First-principles data

Crystal	Symmetry	Method	Result
monoclinic BaIn₂ZrF₈	P2/m	r2SCAN meta-GGA	4d-projected electron count per Zr site in the occupied bands 1.5; occupied Zr 4d band centre relative to the VBM -5.76 eV; 2p-projected electron count per F site in the occupied bands 5.6; occupied F 2p band centre relative to the VBM -4.41 eV
rhombohedral Y₈GaTe₄Se₃	R3̄m	r2SCAN+rVV10	4d-projected electron count per Y site in the occupied bands 2.1; normalized first moment of the occupied Y 4d projected density of states about EF -3.25 eV; 4s-projected electron count per Ga site in the occupied bands 1.2; normalized first moment of the occupied Ga 4s projected density of states about EF -6.38 eV; 4p-projected electron count per Ga site in the occupied bands 2.6; normalized first moment of the occupied Ga 4p projected density of states about EF -1.48 eV